HSE06 predicts that a lithium-on-zinc substitution neighboring an interstitial hydrogen atom in IGZO (InGaZnO4) [P2/m] (compositionally ordered alloy) (remark: shallow levels aren't counted) has a highest thermodynamically stable charge state of 1 e and a q_min (most negative stable charge) of 0 e.
HSE06 gives a nitrogen-on-oxygen substitution neighboring a nitrogen-on-oxygen substitution in anatase (titanium dioxide) (remark: N_O–N_O(+6) may not be converged; a level of N_O–N_O may be missing) a total spin moment for q = +6 of 0 Bohr magnetons.
r2SCAN+rVV10 gives an excess electron self-trapped as a small polaron in BiAl2Se4 [P4/nnc] a self-trapping energy of 0.25 eV, an energy level below the conduction band minimum of 0.93 eV and a lattice deformation energy of 0.68 eV.
r2SCAN+rVV10 predicts that In2CrTe4 [P-3m1] has an E_exf of 16.2 meV/Å^2, an E_exfoliation of 37 meV per atom, a single-layer electronic density of states at the Fermi energy of 0.22 per eV per atom and a Φ_monolayer of 3.93 eV.
DD-RSH-CAM predicts that an interstitial hydrogen atom in NaZnP [P4/nmm] has a transition level ε(+/-) measured from the VBM of 1.13 eV and a transition level ε(+/-) measured down from the CBM of 1.02 eV.
HSE06 gives the (100) surface of SrCrP2O7 [P21/c] (ending in Sr over O, from the bulk band edges) an E_vac − E_CBM of -0.54 eV.
r2SCAN+rVV10 predicts that C26H20N4O18Tb2(10-1) [P-1] (H (out of CH) termination above 2 H (out of CH2O), O, half a plane of C2H2O2, CO (out of CH2O), C (out of CH) and C2H, from the bulk band edges) (remark: 4f levels left out) has an E_vac − E_CBM of 3.42 eV.
r2SCAN+U gives the (110) surface of nickel orthotitanate (Ni2TiO4) [Fd-3m] (half a plane of NiO2 termination above NiTiO2) a sphere-integrated magnetic moment of the topmost nickel atoms of 1.61 Bohr magnetons.
r²SCAN predicts that the (101) surface of ZnMnScS4 [Imma] (ending in half a plane of Sc over Zn) has a mean of the two principal surface stresses (tension positive) of 0.0 N/m.
r²SCAN gives Ba2CuGe2O7 [P-421m] a nearest-neighbour bond length d(Ge–O) of 1.72 Å, a nearest-neighbour bond length d(Cu–O) of 1.94 Å and a nearest-neighbour bond length d(Ba–O) of 2.67 Å.
r2SCAN+rVV10 gives ordered InSb0.25As0.75(111) [P-43m] (SbAs3 termination above In) a work function of 5.77 eV.
r²SCAN predicts that the (110) surface of Cu3PSe4 [I-42m] (ending in CuPSe2 over Se) has a work function of 5.61 eV.
r2SCAN+U gives ZrVO4(001) [I41/a] (2 O termination above ZrV) a change in distance of the outermost O atoms from the slab midplane on relaxation of 0.02 Å.
HSE06 predicts that a carbon-on-aluminum substitution neighboring a chlorine-on-oxygen substitution in sapphire (alumina) (remark: C_Al–Cl_O can rearrange into a lower defect) has a transition level ε(2+/+) measured from the VBM of 4.09 eV, a transition level ε(2+/+) measured down from the CBM of 4.01 eV, a transition level ε(+/0) measured from the VBM of 4.70 eV and a transition level ε(+/0) measured down from the CBM of 3.40 eV.
HSE06 predicts that a chlorine-on-sulfur substitution in SrY2S4 [Pnma] (Wyckoff position 4c at (0.48, 0.25, 0.28)) has a transition level ε(+/0) measured from the VBM of 2.73 eV and a transition level ε(+/0) measured down from the CBM of 0.03 eV.
r2SCAN with HSE06 band edges gives a barium-on-rubidium substitution in Rb4ThMo4O16 [C2/c] (8f site at (0.23, 0.25, 0.65)) (remark: further charges may be stable) a transition level ε(+/0) measured from the VBM of 3.82 eV and a transition level ε(+/0) measured down from the CBM of 1.33 eV.
r²SCAN predicts that LaTiF7(10-1) [P21/c] (La termination above 2 F) has a surface energy per unit area of 0.60 J/m2.
r²SCAN gives ordered Hf1.5Zr1.5In(010) [Pmmm] (HfZrIn2 termination above Hf2Zr2) a work function of 3.77 eV.
HSE06 predicts that YScN2(110) [P4/mmm] (YScN2 termination above YScN2, from the bulk band edges) has an ionization potential (IP) of 3.72 eV.
HSE06 gives O vacancy in LaY7O12 [C2/c] (site 8f at 0.13 0.36 0.03) a transition level ε(2+/+) measured from the VBM of 3.08 eV, a transition level ε(2+/+) measured down from the CBM of 2.49 eV, a transition level ε(+/0) measured from the VBM of 4.12 eV, a transition level ε(+/0) measured down from the CBM of 1.45 eV, a transition level ε(0/-) measured from the VBM of 5.16 eV and a transition level ε(0/-) measured down from the CBM of 0.41 eV.
r2SCAN with HSE06 band edges predicts that a magnesium monovacancy in benitoite-type KMgP3O9 (remark: further charges may be stable) has a transition level ε(-/2-) measured from the VBM of 2.88 eV and a transition level ε(-/2-) measured down from the CBM of 4.13 eV.
r²SCAN gives Ca on Ga's site next to Ca on Ga's site in wurtzite GaN [P63mc] a lowest energy found at a separation of 4.5 Å relative to the nearest-neighbor pair (charge state -2) of -0.30 eV.
r2SCAN with HSE06 band edges gives a tellurium monovacancy in ordered AgGaTe0.5S1.5 [C2] a zero-phonon energy for hole capture at a centre of charge -1 of 1.23 eV, a reorganisation energy λ for hole capture by a centre of charge -1 of 0.23 eV, a ⟨ħω⟩ (h⁺ capture, initial q = -1) of 24 meV, a lower bound to the Huang-Rhys S factor for hole capture at a centre in charge state -1 of 9.5, a classical barrier ΔE_b for non-radiative hole capture in the -1 charge state of 1.10 eV and a luminescence band maximum for radiative capture of a hole by the defect with charge -1 of 1.00 eV.
r²SCAN predicts that a carbon-on-oxygen substitution neighboring a fluorine-on-oxygen substitution in monoclinic hafnium oxide [P21/c] (remark: C_O–F_O(+7) has rearranged away from the named sites; C_O–F_O(+7) may not be converged; C_O–F_O(+5) may not be converged) has a transition level ε(7+/5+) measured from the VBM of 1.05 eV.